Fe2PtNi9 (#123)
functional: LDA
total magnetic moment per atom: 0.92 μB per atom

Mg3Cd2HgSe6 (#156)
functional: ωB97X
calculated lowest direct bandgap: 5.819 eV

MgSn3N4 (#139)
functional: r²SCAN
average volume per atom: 12.8 Å³ per atom

LiLa2AgO2Se2 (P-4m2)
functional: PBEsol
ΔHf: -2.28 eV/atom

FeCo4Pt (#191)
functional: r²SCAN
average volume per atom: 11.9 Å³ per atom

LuInCl6 (C2/c)
functional: HSEsol
calculated band gap Eg: 5.17 eV

GaAl4BP6 (#8), +1% uniaxial strain along [010]
functional: GW (G₀W₀@PBEsol)
calculated band gap Eg: 1.78 eV

InAlSe3 (#36), +3% biaxial strain in the (010) plane, other dimensions held
functional: HSE06+D3
calculated band gap Eg: 1.78 eV

Mg2TiAu2Ga2 (#166)
functional: PET-MAD-S 1.6 (machine-learned potential)
compression modulus: 99 GPa

Hf3WO8 (#115)
functional: SevenNet-0 (machine-learned potential)
wavenumber of the lowest-lying optical phonon at the Brillouin zone centre (negative if imaginary): 20.45 cm⁻¹

columbite-type SnO2
functional: vdW-DF-cx
remark: doubtful: it includes the strain energy of another functional's geometry
ΔHf: -1.87 eV/atom
experimental value: SnO2 (cassiterite, P42/mnm): formation enthalpy = -580.74 kJ/mol (298 K)

tetragonal Mn3Ga
functional: PBEsol+DMFT
remark: not the ground state
largest local d moment surviving at long times in the paramagnet: 2.734 Bohr magnetons
maximum instantaneous local moment of a d shell: 3.137 Bohr magnetons